Calculated properties

| crystal | space group | case | method | remark | work function [eV] | measured |
|---|---|---|---|---|---|---|
| Ir<sub>3</sub>Ni | - | thin (100)-oriented layer, about 8 Å thick, with Ru for the outermost Ir | r2SCAN | - | 5.0 | - |
| CaIn<sub>2</sub>Ir<sub>4</sub>Sn<sub>4</sub> | - | thin (001)-oriented layer, about 14 Å thick (on the ordered crystal's own axes), with Si for the outermost Sn | HSE06 | - | 4.9 | - |
| Ca<sub>3</sub>Ga<sub>2</sub>Ge<sub>2</sub> | Immm, no. 71 | (010)-oriented surface, 6.7 Å film | r2SCAN | - | 3.6 | - |
| V<sub>3</sub>Mo | Fm-3m, no. 225 | (110)-oriented surface, 6.4 Å film | HSE06 | - | 4.9 | - |
| La3Pt3Ni | Imm2 | (100) surface, 6.0 Å film | r2SCAN | - | 3.5 | - |
| Pd<sub>8</sub>SbSe<sub>2</sub> | C2/m, no. 12 | (100)-oriented surface, 20.9 Å film | HISS | doubtful: the k-mesh, or the interpolation on it, may be too coarse | 5.0 | - |
| CaMnFeGe<sub>2</sub> | I-4m2, no. 119 | (100)-oriented surface, 7.7 Å film | HSE06 | doubtful | 3.8 | - |
| NbRu<sub>3</sub>Ge<sub>2</sub> | P4/mmm, no. 123 | (110)-oriented surface, 8.5 Å film | PBEsol | - | 4.5 | - |
| Zr<sub>3</sub>VTe<sub>8</sub> | R-3m, no. 166 | ultrathin sheet, 2 layers | HISS | doubtful | 5.8 | - |
| Y2IrSi2 | P4/mbm | (100) surface, 12.9 Å film | PBEsol | - | 3.4 | - |
| Ir3Rh2 | I4/mmm | (110) surface, 3.8 Å film | r2SCAN+SOC | - | 5.5 | - |
| Mg6Pt5Ag | P2/m | (001) surface, 20.5 Å film | r2SCAN | - | 4.3 | - |
| Sr<sub>2</sub>Cu<sub>3</sub>Al<sub>6</sub> | P-62m, no. 189 | (10-10)-oriented surface, 13.4 Å film | HSE06 | - | 2.9 | - |
| IrTe<sub>5</sub> | C2/m, no. 12 | (010)-oriented surface, 8.1 Å film | LDA | - | 4.9 | - |
| InAuNiSn | C2/m, no. 12 | (010)-oriented surface, 6.2 Å film | r2SCAN+rVV10 | - | 4.5 | - |
| TiZnGa | P-6m2, no. 187 | (11-20)-oriented surface, 8.4 Å film | r2SCAN | - | 4.6 | - |
| GaSb | R-3m, no. 166 | (10-11)-oriented surface, 11.1 Å film | r2SCAN | - | 4.6 | GaSb (zincblende, F-43m): work function = 4.76 eV |
| NiSbTe | P2<sub>1</sub>3, no. 198 | (001)-oriented surface, 9.4 Å film | r2SCAN+rVV10 | - | 4.6 | - |
| Ti<sub>2</sub>NbCN<sub>2</sub> | I4mm, no. 107 | (110)-oriented surface, 4.3 Å film | PBEsol | - | 3.0 | - |
| MnPt<sub>3</sub>Cu | Cmcm, no. 63 | (001)-oriented surface, 3.9 Å film | r2SCAN+rVV10 | not the ground state | 5.1 | - |
| ScAlGe | P4/nmm, no. 129 | (100)-oriented surface, 7.7 Å film | BEEF-vdW | - | 4.0 | - |
| TiNb<sub>2</sub> | I4/mmm, no. 139 | (100)-oriented surface, 11.4 Å film | HSE06 | - | 3.6 | - |
| WMo8 | I4/mmm | (101) surface, 8.9 Å film | r2SCAN | - | 3.8 | - |
| BaYPt<sub>2</sub>P<sub>2</sub> | P-3m1, no. 164 | (11-20)-oriented surface, 4.1 Å film | HSE12s | - | 3.6 | - |
| Ti2Ta2Zn | Fmmm | (010) surface, 8.7 Å film | HISS | - | 4.5 | - |
| TaWMoSi<sub>6</sub> | I4mm, no. 107 | (110)-oriented surface, 9.1 Å film | PBEsol | - | 4.3 | - |
| Zr3Zn4In2 | C2/m | (010) surface, 6.6 Å film | r2SCAN | - | 4.5 | - |
| La<sub>3</sub>PSe<sub>2</sub> | C2/m, no. 12 | (010)-oriented surface, 12.7 Å film | PBEsol | - | 2.7 | - |
| V<sub>5</sub>Cr | Cmmm, no. 65 | (100)-oriented surface, 10.4 Å film | r2SCAN+rVV10 | - | 4.8 | - |
| La5AuSn2 | Pbam | (100) surface, 12.1 Å film | r2SCAN+SOC | - | 2.4 | - |
| CaPt<sub>6</sub>B<sub>2</sub> | P6/mmm, no. 191 | (10-11)-oriented surface, 14.4 Å film | PBEsol | - | 5.1 | - |
| Pd2CuIn | P3m1 | (11-20) surface, 5.8 Å film | PBEsol | - | 4.5 | - |